DFT results

With r²SCAN-D4//ωB97X-D3(BJ), we obtain for the gas-phase ion-pair formation e⁻ + ZrCl4(NMe3) → ZrCl4⁻ + NMe3⁺ + e⁻ (remark: not checked against measurements) a thermochemical reaction threshold ΔE(0 K) of 6.90 eV.
Calculations on the gas-phase dissociative electron attachment e⁻ + Zr(MeCp)Me → Zr(MeCp) + CH3⁻ with ωB97M-V//ωB97X-D3(BJ) (remark: not checked against measurements; a ground state's spin is unsure) yield a thermochemical reaction threshold ΔE(0 K) of 3.09 eV.
Calculations on the gas-phase dissociative ionization e⁻ + MnBr → Mn + Br⁺ + 2 e⁻ with PBE0-D3(BJ)//ωB97X-D3(BJ) (remark: not checked against measurements; includes a large, rough spin-orbit shift) yield a thermochemical reaction threshold ΔE(0 K) of 14.94 eV.
Calculations on the gas-phase ion-pair formation e⁻ + TiCp2Cl2 → TiCp2Cl⁺ + Cl⁻ + e⁻ with r²SCAN-D4//ωB97X-D3(BJ) (remark: not checked against measurements) yield a thermochemical reaction threshold ΔE(0 K) of 6.40 eV.
Calculations on the gas-phase dissociative ionization e⁻ + disilazane → SiH3NH + SiH3⁺ + 2 e⁻ with B2GP-PLYP-D3(BJ)//ωB97X-D3(BJ) (remark: not checked against measurements) yield a thermochemical reaction threshold ΔE(0 K) of 12.65 eV.
With CCSD(T)//ωB97X-D3(BJ), we obtain for the gas-phase dissociative ionization e⁻ + Rh(MeCp) → Rh⁺ + MeCp + 2 e⁻ (remark: not checked against measurements; a large triples correction; an atom's spin-orbit lowering may be too small) a thermochemical reaction threshold ΔE(0 K) of 10.68 eV.
With PBE0-D3(BJ)//ωB97X-D3(BJ), we obtain for the gas-phase dissociative ionization e⁻ + GaPhCl2 → GaCl2⁺ + Ph + 2 e⁻ (remark: not checked against measurements) a thermochemical reaction threshold ΔE(0 K) of 11.73 eV.
Calculations on RuS(g) + e⁻ → Ru(g) + S⁻(g) with CCSD(T)//ωB97X-D3(BJ) (remark: not checked against measurements; an atom's spin-orbit lowering may be too small) yield a thermochemical reaction threshold ΔE(0 K) of 1.96 eV.
Calculations on the gas-phase ion-pair formation e⁻ + GeCpMe3 → GeCpMe2⁺ + CH3⁻ + e⁻ with ωB97M-V//ωB97X-D3(BJ) (remark: not checked against measurements) yield a thermochemical reaction threshold ΔE(0 K) of 9.09 eV.
Calculations on electron-impact ion-pair formation from gas-phase SrI2 giving SrI⁺ and I⁻ with CCSD(T)//ωB97X-D3(BJ) (remark: not checked against measurements) yield a thermochemical reaction threshold ΔE(0 K) of 6.31 eV.
With ωB97M-V//ωB97X-D3(BJ), we obtain for Br⁺ fragment ion production via e⁻ + BBr3 → BBr2 + Br⁺ + 2e⁻ in the gas phase (remark: not checked against measurements) a thermochemical reaction threshold ΔE(0 K) of 15.96 eV.
Calculations on the gas-phase dissociative ionization e⁻ + AlCpH → AlH⁺ + Cp + 2 e⁻ with PBE0-D3(BJ)//ωB97X-D3(BJ) (remark: not checked against measurements) yield a thermochemical reaction threshold ΔE(0 K) of 10.42 eV.